Within HSE06 on r²SCAN geometries, a Zn atom (bonded to 4 O; to 5 O without the defect; 3.56 Å from the defect) at an O vacancy holding one H (charge -1; as H on metal; the missing O was bonded to 2 In and 1 Ga; nearest metals In at 2.0 Å, In at 2.1 Å, Ga at 2.1 Å, Zn at 2.7 Å and Zn at 3.2 Å) in amorphous In-Ga-Zn oxide (In:Ga:Zn = 2:1:1) (remark: such values missed their lab check; a learned potential made the glass; it may ionize in a larger cell; metals trap two of the electrons, and in HSE06 such forms are almost never as stable as charge +1) is found to have a quadrupole coupling C_Q of ⁶⁷Zn of 38.7 MHz.
Within PBEsol, an ordered alloy formed by replacing 1 out of every 16 Cu atoms with Ga in Cu (copper) [Fm-3m] (Cu₁₅Ga (neutral, Im-3m), loaded in tension along [110] with the transverse and shear stresses relaxed) is found to have a true tensile stress (at 1% tensile strain) of 1.39 GPa, a true tensile stress (at 2.5% tensile strain) of 3.11 GPa, a true tensile stress (at 5% tensile strain) of 4.79 GPa, a true tensile stress (at 6.2% tensile strain) of 5.05 GPa, a true tensile stress (at 7.5% tensile strain) of 5.17 GPa and a true tensile stress (at 8.1% tensile strain) of 5.10 GPa.